compound  system  theory  remark  result
the gas-phase protolysis RhCp(CO)2 + HCl → RhCl(CO)2 + CpH  -  PW6B95-D3(BJ) on a saddle from the learned potential OrbMol-v2  not checked against measurements; DFT didn't confirm this saddle  electronic energy of the singlet transition state relative to the separated reactants 85.3 kJ/mol
the gas-phase reaction RuO4 + Si(NH2)(OSiH3)3 → RuO3(OSi(OSiH3)3)(NH2)  second reactant: a molecular model of an amino group on oxide; surface modeled: silicon oxynitride  r2SCAN-D4 on a saddle from the learned potential OrbMol-v2  not checked against measurements; DFT didn't confirm this saddle  ΔEel(separated reactants → TS) for step 1 of 2 on the singlet potential energy surface 4.8 kJ/mol
gas-phase insertion pathway from HfF4 + SiCl2 to Hf(SiCl2F)F3  -  PBE0-D3(BJ) on a saddle from the learned potential OrbMol-v2  not checked against measurements; DFT didn't confirm this saddle  ΔEel(separated reactants → TS) for step 2 of 2 on the singlet potential energy surface -54.0 kJ/mol
gas-phase ligand-exchange reaction RuOF4 + Si2H6 → RuH(O)F3 + SiH3SiH2F  -  PW6B95-D3(BJ) on a saddle from the learned potential OrbMol-v2  not checked against measurements; DFT didn't confirm this saddle  electronic energy of the singlet transition state relative to the separated reactants 17.4 kJ/mol
gas-phase ligand-exchange reaction RhF6 + SiH2Cl2 → RhClF5 + SiH2ClF  -  PBE0-D3(BJ) on a saddle from the learned potential OrbMol-v2  not checked against measurements; DFT didn't confirm this saddle  transition-state electronic energy relative to the separated reactants (quartet path) -16.5 kJ/mol
bimolecular oxidative-addition reaction between RhCl3(g) and NH3(g) producing RhH(NH2)Cl3(g)  -  r2SCAN-D4 on a saddle from the learned potential OrbMol-v2  not checked against measurements; DFT didn't confirm this saddle; a ground state's spin is unsure  electronic energy of the singlet transition state relative to the separated reactants 78.8 kJ/mol
the gas-phase ligand exchange Rh(CH2CHCH2)(CO)2 + Zn(C2H5)2 → Rh(C2H5)(CO)2 + Zn(CH2CHCH2)(C2H5)  -  ωB97M-V on a saddle from the learned potential OrbMol-v2  not checked against measurements; DFT didn't confirm this saddle  electronic energy of the singlet transition state relative to the separated reactants 12.6 kJ/mol
gas-phase silylation reaction MoOF4 + Si2H6 → MoO(SiH3)F3 + SiH3F  -  PW6B95-D3(BJ) on a saddle from the learned potential OrbMol-v2  not checked against measurements; DFT didn't confirm this saddle  electronic energy of the singlet transition state relative to the separated reactants 110.1 kJ/mol
the gas-phase ligand exchange PtCl2(CO)2 + Si2H6 → PtHCl(CO)2 + SiH3SiH2Cl  -  ωB97M-V on a saddle from the learned potential OrbMol-v2  not checked against measurements; DFT didn't confirm this saddle  electronic energy of the singlet transition state relative to the separated reactants 82.7 kJ/mol
bimolecular oxidative-addition reaction between CoCl2(g) and NH3(g) producing CoH(NH2)Cl2(g)  -  PW6B95-D3(BJ) on a saddle from the learned potential OrbMol-v2  not checked against measurements; DFT didn't confirm this saddle  relative electronic energy of the doublet TS (separated reactants = 0) 237.5 kJ/mol
the gas-phase oxidative addition Ni(CO)3 + H2O → NiH(OH)(CO)3  -  PW6B95-D3(BJ) on a saddle from the learned potential OrbMol-v2  not checked against measurements; DFT didn't confirm this saddle  electronic energy of the singlet transition state relative to the separated reactants 192.3 kJ/mol
gas-phase ligand-exchange reaction MoCl4 + Al(CH3)3 → Mo(CH3)Cl3 + Al(CH3)2Cl  -  ωB97M-V on a saddle from the learned potential OrbMol-v2  not checked against measurements; DFT didn't confirm this saddle  transition-state electronic energy relative to the separated reactants (triplet path, step 2 of 2) -87.8 kJ/mol
the gas-phase ligand exchange MoO2I2 + BH3 → MoH(O)2I + BH2I  -  PW6B95-D3(BJ) on a saddle from the learned potential OrbMol-v2  not checked against measurements; DFT didn't confirm this saddle  ΔEel(separated reactants → TS) for step 2 of 2 on the singlet potential energy surface -26.9 kJ/mol
gas-phase ligand exchange Ru(Me-amd)2(CO)2 + AlH3 → RuH(Me-amd)(CO)2 + AlH2(Me-amd)  Me-amd: N,N'-dimethylacetamidinate  r2SCAN-D4 on a saddle from the learned potential OrbMol-v2  not checked against measurements; DFT didn't confirm this saddle  ΔEel(separated reactants → TS) for step 2 of 2 on the singlet potential energy surface -207.7 kJ/mol
bimolecular oxidative-addition reaction between MoBr4(g) and SiH4(g) producing MoH(SiH3)Br4(g)  -  r2SCAN-D4 on a saddle from the learned potential OrbMol-v2  not checked against measurements; DFT didn't confirm this saddle  electronic energy of the singlet transition state relative to the separated reactants 85.2 kJ/mol
gas-phase insertion Ru(CH3)Cp(CO)2 + SiH2 → Ru(SiH2CH3)Cp(CO)2  -  ωB97M-V on a saddle from the learned potential OrbMol-v2  not checked against measurements; DFT didn't confirm this saddle  electronic energy of the singlet transition state relative to the separated reactants 45.7 kJ/mol
formation of ScCl2 and SiCl4 from ScCl3 and SiCl3 via gas-phase abstraction  -  ωB97M-V on a saddle from the learned potential OrbMol-v2  not checked against measurements; DFT didn't confirm this saddle  relative electronic energy of the doublet TS (separated reactants = 0) -34.9 kJ/mol
the gas-phase ligand exchange IrCl(CO)3 + Al(CH3)3 → Ir(CH3)(CO)3 + Al(CH3)2Cl  -  PW6B95-D3(BJ) on a saddle from the learned potential OrbMol-v2  not checked against measurements; DFT didn't confirm this saddle  electronic energy of the singlet transition state relative to the separated reactants -34.0 kJ/mol
the gas-phase ligand exchange MoH2Cp2 + Al(CH3)3 → MoH2(CH3)Cp + Al(CH3)2Cp  -  ωB97M-V on a saddle from the learned potential OrbMol-v2  not checked against measurements; DFT didn't confirm this saddle  ΔEel(separated reactants → TS) for step 1 of 2 on the singlet potential energy surface 207.9 kJ/mol
gas-phase proton-transfer reaction IrF6 + N2H4 → Ir(NH2NH)F5 + HF  -  PBE0-D3(BJ) on a saddle from the learned potential OrbMol-v2  not checked against measurements; DFT didn't confirm this saddle; strong spin-orbit coupling is left out  transition-state electronic energy relative to the separated reactants (doublet path, step 2 of 2) -64.0 kJ/mol
the gas-phase ligand exchange SiH3N(CH3)2 + BH3 → SiH4 + BH2N(CH3)2  -  PW6B95-D3(BJ) on a saddle from the learned potential OrbMol-v2  not checked against measurements; DFT didn't confirm this saddle  electronic energy of the singlet transition state relative to the separated reactants -78.2 kJ/mol
the gas-phase oxidative addition Rh(EtCp) + H2 → RhH2(EtCp)  -  PW6B95-D3(BJ) on a saddle from the learned potential OrbMol-v2  not checked against measurements; DFT didn't confirm this saddle  transition-state electronic energy relative to the separated reactants (triplet path, step 1 of 2) -5.3 kJ/mol
gas-phase oxidative addition CoCp(CO) + CH4 → CoH(CH3)Cp(CO)  -  r2SCAN-D4 on a saddle from the learned potential OrbMol-v2  not checked against measurements; DFT didn't confirm this saddle  transition-state electronic energy relative to the separated reactants (triplet path) 162.0 kJ/mol
gas-phase proton-transfer reaction IrH(CO)4 + HCl → IrCl(CO)4 + H2  -  ωB97M-V on a saddle from the learned potential OrbMol-v2  not checked against measurements; DFT didn't confirm this saddle  electronic energy of the singlet transition state relative to the separated reactants 157.6 kJ/mol
the gas-phase oxygen transfer RuOF4 + CO → RuF4 + CO2  -  PW6B95-D3(BJ) on a saddle from the learned potential OrbMol-v2  not checked against measurements; DFT didn't confirm this saddle  electronic energy of the singlet transition state relative to the separated reactants 109.0 kJ/mol; transition-state electronic energy relative to the separated reactants (quintet path) 159.4 kJ/mol
bimolecular oxidative-addition reaction between CuCl(g) and CH3CH2I(g) producing Cu(C2H5)ClI(g)  -  PBE0-D3(BJ) on a saddle from the learned potential OrbMol-v2  not checked against measurements; DFT didn't confirm this saddle; backside and radical paths weren't searched  electronic energy of the singlet transition state relative to the separated reactants -59.0 kJ/mol
RhF5 + HF abstraction channel of the gas-phase H + RhF6 reaction  -  PBE0-D3(BJ) on a saddle from the learned potential OrbMol-v2  not checked against measurements; DFT didn't confirm this saddle  transition-state electronic energy relative to the separated reactants (triplet path) 68.6 kJ/mol
gas-phase ligand-exchange reaction MoOF4 + BH3 → MoH(O)F3 + BH2F  -  r2SCAN-D4 on a saddle from the learned potential OrbMol-v2  not checked against measurements; DFT didn't confirm this saddle  ΔEel(separated reactants → TS) for step 2 of 2 on the singlet potential energy surface -45.6 kJ/mol
gas-phase insertion pathway from Al(CH3)2Cl + SiF2 to Al(SiClF2)(CH3)2  -  r2SCAN-D4 on a saddle from the learned potential OrbMol-v2  not checked against measurements; DFT didn't confirm this saddle  ΔEel(separated reactants → TS) for step 2 of 2 on the singlet potential energy surface -81.6 kJ/mol
the gas-phase reaction MoO2Br2 + HOSiH2OSiH2OH → MoO2(OSiH2OSiH2OH)Br + HBr  path: proton relay through the neighboring OH; second reactant: a molecular model of a pair of neighbouring silanols; surface modeled: silica  PBE0-D3(BJ) on a saddle from the learned potential OrbMol-v2  not checked against measurements; DFT didn't confirm this saddle; the direct proton transfer may be lower  electronic energy of the singlet transition state relative to the separated reactants 23.8 kJ/mol
gas-phase ligand-exchange reaction Ga(CH3)3 + Zn(C2H5)2 → Ga(C2H5)(CH3)2 + Zn(C2H5)(CH3)  -  ωB97M-V on a saddle from the learned potential OrbMol-v2  not checked against measurements; DFT didn't confirm this saddle  electronic energy of the singlet transition state relative to the separated reactants -23.7 kJ/mol
gas-phase oxidative addition Ru(C2H5)Cp(CO) + H2 → RuH2(C2H5)Cp(CO)  -  PW6B95-D3(BJ) on a saddle from the learned potential OrbMol-v2  not checked against measurements; DFT didn't confirm this saddle  ΔEel(separated reactants → TS) for step 2 of 2 on the singlet potential energy surface -43.0 kJ/mol